full-Heusler AlMnCo₂
functional: DFT-r2SCAN
incompressibility: 197 GPa

monoclinic Nb₅CsO₁₃ (C2/m, monoclinic)
functional: DFT-r2SCAN
incompressibility: 81 GPa